Compound  Space group  System  Theory  Remark  Result
In12P10S3  Cc  -  r2SCAN+rVV10  -  B0 55 GPa
monoclinic Ag2O8P2V  P21/c, no. 14  -  r2SCAN+U  not an altermagnet  transport spin polarization for the optimal current direction 0.00 %; maximal altermagnetic spin-splitting energy 0.00 eV; average altermagnetic (AM) splitting of opposite-spin bands 0.000 eV
orthorhombic Cu5O4Ru  Pmmm, no. 47  -  r2SCAN  -  average volume per atom 16.0 Å3/atom
monoclinic C4Hf5O  C2/m, no. 12  -  the RPA on the bulk modulus (on r2SCAN's orbitals)  -  B_RPA 246 GPa
triclinic O7Rb2Se2  P1, no. 1  -  AFQMC on cohesion (with the RPA's size correction)  -  AFQMC atomization energy per atom 3.60 eV per atom; relative correlation contribution to the cohesive energy 59 %
orthorhombic CrO3Tb  Pnma, no. 62  -  r2SCAN  -  ΔEf -3.24 eV per atom
ScSb3S6  P21/m  -  r2SCAN+rVV10  -  volumetric mass density 4.10 g/cm^3; energy relative to competing phases 33 meV per atom; cohesive energy Ec 3.87 eV per atom
orthorhombic COTeTh2  Cccm, no. 66  -  r2SCAN+rVV10  -  ΔEf -2.04 eV per atom
cubic CoFe4Nb4Sb4  P-43m, no. 215  (110)-oriented surface  r2SCAN+rVV10  -  E_surf 1.86 J/m2
rhombohedral InMo2O2  R-3m, no. 166  -  r2SCAN  -  volumetric mass density 8.18 g/cm^3; cohesive energy Ec 5.07 eV per atom; total DOS at the Fermi energy 0.312 per eV per atom
rhombohedral ClF2Na  R-3m, no. 166  -  r2SCAN  -  volumetric mass density 2.39 g/cm^3; energy relative to competing phases 9 meV per atom; cohesive energy Ec 2.77 eV per atom
BaPt2O5  P-3m1  -  r2SCAN  -  average volume per atom 14.2 Å3/atom